First-principles data

formula & space group & system & functional & nearest-neighbor distance of Tl in bulk, q = -1 [Å] & Löwdin atomic charge on Tl in the bulk (q = -1) [e] \\
\hline
Si & Fd-3m & substitutional Tl on the Si site at a perfect screw dislocation, Burgers vector 1/2⟨110⟩, line along ⟨110⟩, core structure: glide set, reconstructed with a double period, one defect per 15.4 Å of line & DFT (r2SCAN) & 2.53 & -0.22 \\